{"formula": "gas-phase ligand exchange Ir(Me-amd)(CO)2 + Si2H6 → IrH(CO)2 + CH3NC(CH3)N(CH3)SiH2SiH3", "case": "Me-amd: N,N'-dimethylacetamidinate", "xc": "PBE0-D3(BJ)//ωB97X-D3(BJ)", "remark": "not checked against measurements", "enthalpy of reaction at 298 K [kJ mol⁻¹]": 121.2}
{"formula": "the gas-phase protolysis TaCl5 + PH3 → Ta(PH2)Cl4 + HCl", "xc": "PW6B95-D3(BJ)//ωB97X-D3(BJ)", "remark": "the same calculation in ωB97M-V missed its lab check on transition metals' reaction enthalpies", "enthalpy of reaction at 298 K [kJ mol⁻¹]": 82.0}
{"formula": "protonolysis reaction ZrF4(g) + H2O2(g) → Zr(OOH)F3(g) + HF(g)", "xc": "ωB97M-V//ωB97X-D3(BJ)", "remark": "this method missed its lab check on transition metals' reaction enthalpies", "enthalpy of reaction at 298 K [kJ mol⁻¹]": 28.5, "Δ_rG(100 °C, 1 bar) [kJ mol⁻¹]": 29.7, "Δ_rG(200 °C, 1 bar) [kJ mol⁻¹]": 30.2, "Δ_rG(300 °C, 1 bar) [kJ mol⁻¹]": 30.4, "Δ_rG(400 °C, 1 bar) [kJ mol⁻¹]": 30.6}
{"formula": "gas-phase ligand exchange Nb((CH3)3CN)(N(CH3)2)3 + AlH(CH3)2 → NbH((CH3)3CN)(N(CH3)2)2 + Al(N(CH3)2)(CH3)2", "xc": "ωB97M-V//ωB97X-D3(BJ)", "remark": "not checked against measurements", "enthalpy of reaction at 298 K [kJ mol⁻¹]": -12.0, "Δ_rG(100 °C, 1 bar) [kJ mol⁻¹]": -18.4, "Δ_rG(200 °C, 1 bar) [kJ mol⁻¹]": -20.5, "Δ_rG(300 °C, 1 bar) [kJ mol⁻¹]": -22.6, "Δ_rG(400 °C, 1 bar) [kJ mol⁻¹]": -24.7}
{"formula": "gas-phase reaction Ni(acac)2 + HCOOH → Ni(HCOO)(acac) + Hacac", "case": "Hacac: acetylacetone (enol), acac: acetylacetonate", "xc": "r2SCAN-D4//ωB97X-D3(BJ)", "remark": "the same calculation in ωB97M-V missed its lab check on transition metals' reaction enthalpies; a ground state's spin is unsure", "enthalpy of reaction at 298 K [kJ mol⁻¹]": 31.9}
{"formula": "gas-phase oxidative addition RhCp(CO) + H2S → RhHCp(SH)(CO)", "xc": "PW6B95-D3(BJ)//ωB97X-D3(BJ)", "remark": "the same calculation in ωB97M-V missed its lab check on transition metals' reaction enthalpies", "enthalpy of reaction at 298 K [kJ mol⁻¹]": -141.8}
{"formula": "vapor-phase conversion of NbBr5 and SiH2I2 into NbBr4I and SiH2BrI by exchange of ligands", "xc": "CCSD(T)//ωB97X-D3(BJ)", "remark": "not checked against measurements", "enthalpy of reaction at 298 K [kJ mol⁻¹]": -6.4}
{"formula": "vapor-phase conversion of SiF4 and SiCl4 into SiClF3 and SiCl3F by exchange of ligands", "xc": "ωB97M-V//ωB97X-D3(BJ)", "remark": "not checked against measurements", "enthalpy of reaction at 298 K [kJ mol⁻¹]": 1.6, "Δ_rG(100 °C, 1 bar) [kJ mol⁻¹]": -7.3, "Δ_rG(200 °C, 1 bar) [kJ mol⁻¹]": -9.8, "Δ_rG(300 °C, 1 bar) [kJ mol⁻¹]": -12.2, "Δ_rG(400 °C, 1 bar) [kJ mol⁻¹]": -14.7}
{"formula": "VCl3 + SiCl4 abstraction channel of the gas-phase VCl4 + SiCl3 reaction", "xc": "r2SCAN-D4//ωB97X-D3(BJ)", "remark": "the same calculation in ωB97M-V missed its lab check on transition metals' reaction enthalpies", "enthalpy of reaction at 298 K [kJ mol⁻¹]": -112.3}
{"formula": "the gas-phase ligand exchange NbHCl4 + BH3 → NbH2Cl3 + BH2Cl", "xc": "ωB97M-V//ωB97X-D3(BJ)", "remark": "not checked against measurements", "enthalpy of reaction at 298 K [kJ mol⁻¹]": 23.8, "Δ_rG(100 °C, 1 bar) [kJ mol⁻¹]": 12.7, "Δ_rG(200 °C, 1 bar) [kJ mol⁻¹]": 9.9, "Δ_rG(300 °C, 1 bar) [kJ mol⁻¹]": 7.2, "Δ_rG(400 °C, 1 bar) [kJ mol⁻¹]": 4.5}
{"formula": "the gas-phase ligand exchange RuCl4 + AlI3 → RuCl3I + AlClI2", "xc": "ωB97M-V//ωB97X-D3(BJ)", "remark": "not checked against measurements; a ground state's spin is unsure", "enthalpy of reaction at 298 K [kJ mol⁻¹]": -46.2, "Δ_rG(100 °C, 1 bar) [kJ mol⁻¹]": -53.4, "Δ_rG(200 °C, 1 bar) [kJ mol⁻¹]": -55.4, "Δ_rG(300 °C, 1 bar) [kJ mol⁻¹]": -57.4, "Δ_rG(400 °C, 1 bar) [kJ mol⁻¹]": -59.4}
{"formula": "gas-phase protolysis SiH3N(CH3)2 + (CH3)2NNH2 → SiH2(N(CH3)2)(NHN(CH3)2) + H2", "xc": "PW6B95-D3(BJ)//ωB97X-D3(BJ)", "enthalpy of reaction at 298 K [kJ mol⁻¹]": -61.3}
{"formula": "insertion reaction Al(CH3)3 + SiHCl → Al(SiHClCH3)(CH3)2 in the gas phase", "xc": "CCSD(T)//ωB97X-D3(BJ)", "remark": "an atom bridges the metal and another atom in the product", "enthalpy of reaction at 298 K [kJ mol⁻¹]": -185.7}
{"formula": "protonolysis reaction Ti(OH)2I2(g) + H2O(g) → Ti(OH)3I(g) + HI(g)", "xc": "PW6B95-D3(BJ)//ωB97X-D3(BJ)", "remark": "the same calculation in ωB97M-V missed its lab check on transition metals' reaction enthalpies", "enthalpy of reaction at 298 K [kJ mol⁻¹]": 12.6}
{"formula": "vapor-phase conversion of MoOF4 and BCl3 into MoOClF3 and BCl2F by exchange of ligands", "xc": "r2SCAN-D4//ωB97X-D3(BJ)", "remark": "not checked against measurements", "enthalpy of reaction at 298 K [kJ mol⁻¹]": -40.7}
{"formula": "protonolysis reaction Ti(CH3O)2Br2(g) + CH3OH(g) → Ti(CH3O)3Br(g) + HBr(g)", "xc": "PW6B95-D3(BJ)//ωB97X-D3(BJ)", "remark": "the same calculation in ωB97M-V missed its lab check on transition metals' reaction enthalpies", "enthalpy of reaction at 298 K [kJ mol⁻¹]": 17.8}